DFT results

crystal; method; remark; thermochemical reaction threshold ΔE(0 K) [eV]
gas-phase dissociative electron attachment e⁻ + SiMe3Br → SiMe2Br⁻ + CH3; PBE0-D3(BJ)//ωB97X-D3(BJ); not checked against measurements; 2.27
SiBr3⁺ formation from gas-phase SiHBr3 (e⁻ + SiHBr3 → SiBr3⁺ + H + 2e⁻); B2GP-PLYP-D3(BJ)//ωB97X-D3(BJ); not checked against measurements; 11.19